Simulation summary

crystal; space group; case; method; remark; result
SiOCH, modeled as methylated amorphous SiO2 with 2.8 Si-CH3 and 1.4 OH per nm²; -; "reaction Hacac → acac* + H* (by O-H scission, opening one of the surface's Si-O bonds; Hacac = acetylacetone (enol)), 1.45 nm² slab cell, gas phase at 10 Pa"; transition-state theory on optB88-vdW//r²SCAN+rVV10; "r2SCAN+rVV10 missed its lab check on sticking probabilities; a lower path may exist; one patch of a glass that a learned potential made; the slab may have a lower form; with estimated vibrations"; log10 of the rate constant of the reaction from the adsorbed state in s⁻¹ (250 °C) -4.7
the gas-phase dissociative ionization e⁻ + Al(acac)2 → Al(acac) + acac⁺ (rearranged) + 2 e⁻; -; acac: acetylacetonato; B2GP-PLYP-D3(BJ)//ωB97X-D3(BJ); not checked against measurements; thermochemical threshold energy at 0 K 13.12 eV
gas-phase ligand exchange Ru(EtCp)(dmpd) + Al(CH3)3 → Ru(EtCp)(CH3) + Al(dmpd)(CH3)2; -; dmpd: 2,4-dimethylpentadienyl; PBE0-D3(BJ)//ωB97X-D3(BJ); not checked against measurements; transition-state enthalpy at 298 K (relative to the separated reactants, singlet path, step 1 of 2) 66.0 kJ/mol
OH-terminated amorphous HfO2 (6.7 OH nm⁻²); -; "reaction O-H* + HfCl4 → O-HfCl3* + HCl at a full inhibitor layer of ethanethiol (bound by EtSH + OH* → C2H5S* + H2O; 3.3 per nm²), 1.19 nm² slab cell, gas phase at 10 Pa"; transition-state theory on ωB97M-V//r²SCAN+rVV10; "not checked against measurements; from a constrained structure, not a true saddle; one patch of a glass that a learned potential made; with estimated vibrations"; "Arrhenius activation energy of the reaction from the adsorbed state (250 °C) 0.72 eV; log10 of the rate constant of the reaction from the adsorbed state in s⁻¹ (250 °C) 6.2; log10 of the reaction probability per collision (250 °C) 0.0"
rutile-structured TiO2 with 2 gallium substituted for titanium and 1 missing oxygen atom per 16 formula units; -; energetically most favorable arrangement found, stress-free monoclinic cell (Cm), referred to ideal rutile axes with a ≤ b; r²SCAN+rVV10; "this method missed its lab check; functionals disagree on how polar it is; the cell is polar, so this may be a frozen ferroelectric's response; undoped rutile TiO2 comes out much too soft"; "soft-mode frequency along a 61 cm-1; soft-mode frequency along b 61 cm-1; soft-mode frequency along c 47 cm-1; soft-mode share of the ionic permittivity along a 0.45; soft-mode share of the ionic permittivity along b 0.45; soft-mode share of the ionic permittivity along c 0.67"
orthorhombic Hf0.5Zr0.5O2(100)/amorphous SiO2 stack; -; "O vacancy (charge +2; 0.7 Å into the amorphous SiO2 from the interface; nearest its centre are O at 2.1 Å, O at 2.4 Å and Hf at 2.5 Å) in a stack"; PBEsol on HSE06 geometries; "atoms' shifts narrowly missed their lab check; one small model of the interface; the alloy is an ordered stand-in; atoms move off their sites"; "initial-state Si 2p binding-energy shift caused by the defect (one atom 2.9 Å from the defect's centre, the higher in value of 2 sorts there) 0.65 eV; initial-state O 1s binding-energy shift caused by the defect (one atom 2.9 Å from the defect's centre) 0.72 eV; initial-state O 1s binding-energy shift caused by the defect (one atom 3.0 Å from the defect's centre, the lower in value of 2 sorts there) 0.29 eV; initial-state O 1s binding-energy shift caused by the defect (one atom 3.0 Å from the defect's centre, the higher in value of 2 sorts there) 0.61 eV; initial-state Si 2p binding-energy shift caused by the defect (one atom 3.2 Å from the defect's centre) 0.48 eV; initial-state O 1s binding-energy shift caused by the defect (one atom 3.2 Å from the defect's centre, the lower in value of 2 sorts there) 0.53 eV"
amorphous indium-gallium oxide (3:1 In:Ga); -; O atom (bonded to 3 In and 1 Ga at 1.87 to 2.30 Å), sample 3, generated by quenching, no defect introduced; DFT (r2SCAN); "such values missed their lab check; a learned potential made the glass"; "quadrupole coupling C_Q of ¹⁷O -2.47 MHz; field-gradient asymmetry η 0.68"
the gas-phase ion-pair formation e⁻ + Ir(CNMe) → Ir⁺ + CNMe⁻ (as loosely held pieces) + e⁻; -; CNMe: methyl isocyanide; B2GP-PLYP-D3(BJ)//ωB97X-D3(BJ); "not checked against measurements; a ground state's spin is unsure"; thermochemical threshold energy at 0 K 11.95 eV
amorphous silicon oxyfluoride (SiOF) whose F atomic fraction is 7% (represented by Si36F8O68); -; one HCl molecule, bottleneck of one cell, ring = 11 Si + 11 O, d(bottleneck center–nearest atom) = 1.74 Å in the unperturbed host, guest–host d_min = 1.82 Å for H···O; transition-state theory on r²SCAN+rVV10; "not checked against measurements; the glass is a bond-switching model; uncertain by an order of magnitude or more; a real film may be far more permeable"; "log10 of the permeability in mol/(m s Pa) (that cell's, dilute gas, 200 °C) -26.7; log10 of the permeability in mol/(m s Pa) (that cell's, dilute gas, 400 °C) -23.3; log10 of the permeability in mol/(m s Pa) (that cell's, dilute gas, 900 °C) -19.7"
In-Ga-Zn oxide (amorphous, 4:1:1 metal atomic ratio); -; O atom (bonded to 2 In and 1 Ga at 1.85 to 2.25 Å), sample 3, generated by quenching, no defect introduced; LAK on r²SCAN geometries; "such values missed their lab check; a learned potential made the glass"; quadrupole coupling C_Q of ¹⁷O 5.26 MHz
bare Ru(0001); -; tetrakis(ethylmethylamido)hafnium adsorbed, 1.01 nm² cell; optB88-vdW//r²SCAN+rVV10; "not checked against measurements; crowded by its periodic images"; molecular adsorption energy (negative if bound) -3.10 eV
gas-phase dissociative electron attachment e⁻ + ZrCp(NMe2) → Zr(NMe2) + Cp⁻; -; -; B2GP-PLYP-D3(BJ)//ωB97X-D3(BJ); "not checked against measurements; a ground state's spin is unsure"; thermochemical threshold energy at 0 K 2.73 eV
hydrolysis of the Si–N bond in the silicon nitride cluster model Si(NHSiH3)3-NH2 by water in aqueous solution; -; in neat water with 3 additional explicit waters, associative route; B3LYP-D4/C-PCM; "this method missed its lab check; ωB97M-V's Si-N barriers are far below those from measured etch rates"; Gibbs energy rise at 25 °C (between the two points that set ωB97M-V's barrier) 85.2 kJ/mol
In-Ga-Zn oxide (amorphous, 4:2:3 metal atomic ratio); -; "In atom (bonded to 5 O; 2.75 Å from the defect) at interstitial H (charge -1; as a hydroxyl; nearest metals Zn at 2.5 Å, In at 2.7 Å, In at 2.7 Å, In at 2.9 Å and Ga at 3.1 Å)"; HSE06 on r²SCAN geometries; "such values missed their lab check, which had only other elements; a learned potential made the glass; it may ionize in a larger cell; metals trap two of the electrons, and in HSE06 such forms are almost never as stable as charge +1"; quadrupole coupling C_Q of ¹¹⁵In 230 MHz
Mo5Si3; I4/mcm; Mo–Si vacancy pair; r²SCAN + transition-state theory with r²SCAN vibrations; "this method missed its lab check on diffusion in compounds; a lower path may exist"; log10 of the defect's own diffusion coefficient in cm²/s at 300 °C (in the basal plane) -27.6
gas-phase protolysis Mo(CH2CHCH2)Cp(CO)2 + N2H4 → Mo(CH2CHCH2)(NH2NH)(CO)2 + CpH; -; -; ωB97X-D3(BJ); -; "activation entropy at 298 K and 1 bar (from separated reactants, singlet path) -175.1 J/(mol K); zero-point contribution to the activation enthalpy (from separated reactants, singlet path) -9.5 kJ/mol"
In-Ga-Zn oxide (amorphous, 3:1:1 metal atomic ratio); -; "O atom (bonded to 2 Ga and 1 Zn; 2.90 Å from the defect) at interstitial H (charge -1; as H on metal; nearest metals Zn at 1.7 Å, In at 1.9 Å, Zn at 2.5 Å, Ga at 3.0 Å and In at 3.1 Å)"; DFT (r2SCAN); "not checked against measurements; a learned potential made the glass; usually not the lowest form at this charge; without the cell's charged background, about 0.2 eV higher per unit of positive charge; with the core hole its sign may differ"; "initial-state O 1s binding-energy shift (relative to its element's mean in the defect-free film) 0.17 eV; initial-state O 1s binding-energy shift (relative to the same atom without the defect) -0.12 eV"
Sn-doped InP (F-43m, 6.1×10²⁰ cm⁻³, 3.12% of In sites substituted); -; periodic dopant array, charge state q = 0, cell fixed to the undoped r2SCAN+rVV10 lattice, no SOC; LAK on r²SCAN geometries; not checked against measurements; calculated band gap of the undoped host 1.599 eV
hexagonal GaN; -; Sb replacing Ga, total spin moment of 1 μB in the +1 charge state and 0 μB in the 0 charge state; DD-r²SCAN; such values missed their lab check; "relaxation energy (charge +1, from the geometry of charge 0) 1.43 eV; relaxation energy (charge 0, from the geometry of charge +1) 0.73 eV"
Y,Ta-codoped polar orthorhombic ZrO2 (Pca2₁) with 6.25% Y and 6.25% Ta on the cation sites; -; film constrained in plane to the (001) net of the polar phase, biaxially strained by +2%, own lowest-energy orientation, alloy modeled by one Zr28Y2Ta2O64 SQS; HSE06 on r²SCAN+rVV10 geometries; not checked against measurements; energy relative to the polar Pca21 film -11.7 meV per formula unit
polar orthorhombic (Pca21) ZrO2 with Y on 6.25% of the cation sites and compensating vacancies on 1.56% of the O sites; -; biaxially strained (+1%) (111) film, one Zr30Y2O63 special quasi-random supercell, monodomain state, direction 1 the long axis and direction 3 the polar axis, with P measured from fluorite; DFT (LDA); not checked against measurements; piezoelectric constant d33,f of a clamped film (along its normal) 0.37 pm/V
isolated Mn⁰–Pt⁰ atom pair; -; unrestricted formalism, lowest electronic state obtained; scalar-relativistic ωB97M-V; unlike r2SCAN's; net number of unpaired spins (1.4 Å apart) 1
C2/m β-Ga2O3 as a free-standing (100) film of 2 cation layers; -; clean slab, indexed to a 12.2 × 3.0 × 5.8 Å bulk cell; HSE06 on r²SCAN+rVV10 geometries; "this method missed its lab check; the k-mesh can miss a band edge"; ionisation energy (from the bulk band edge, mean of both faces) 8.17 eV
gaseous FeF2(CO)3; -; name: tricarbonyldifluoroiron; ωB97M-V//ωB97X-D3(BJ); "not checked against measurements; a ground state's spin is unsure"; "adiabatic ionization energy 8.86 eV; anion vertical detachment energy 2.97 eV"